Computed values

With r2SCAN, we obtain for Ga substituting for Zn in Mg3Pt3Zn2 (space group P63/mcm) (1 in 8) (remark: doubtful) a substitutional energy of -0.09 eV.

Calculations on a (1 1 0) slab of AlFe2Si (space group P4/mmm) (15.7 Å thick film) with LDA yield an average DOS within approximately ±0.2 eV of the Fermi level of 0.856 states/eV per atom, a near-EF spin polarization of -29.04 % and a maximum spin magnetic moment on a single atom of 1.431 Bohr magnetons.

With PBEsol+DMFT, we obtain for Fe substituting for Pd in Pd2CuAl (space group I4/mmm) (25% Fe) a highest long-lived on-site d-electron moment in the paramagnetic (PM) phase of 2.033 Bohr magnetons and a max. d-shell μ_inst of 2.377 Bohr magnetons.

Calculations on a (0 1 0) slab of GaIn2P2As (space group Cm) (6.1 Å thick film) with HSE03 yield an E_vac − E_CBM of 4.48 eV.

With r2SCAN, we obtain for V(H)⁰ (site 2 of 2) in K3H2GeNO3 (space group P-1) (40-atom simulation cell) a M_tot per cell of 1 Bohr magnetons and a maximum spin magnetic moment on a single atom of 0.288 Bohr magnetons.

With r²SCAN+D3(BJ), we obtain for Si substituting for S in 2H-WS2 (space group P63/mmc) (1 in 16) a substitutional energy of 3.99 eV.

Calculations on a (1 1 0) slab of Zn2Mg3Sr4 (space group C2/m) (8.5 Å thick film) with r2SCAN yield a mean nearest-neighbour (NN) spacing of 3.015 angstrom, a z_max − z_min of the slab's atomic positions of 7.772 angstrom and a shortest nearest-neighbor distance of 2.740 angstrom.

With PBEsol, we obtain for V(Ni)⁰ in AlNiSc2 (space group Pmm2) (32-atom cell, μi = μi(pure element)) a formation energy E_f of 1.60 eV.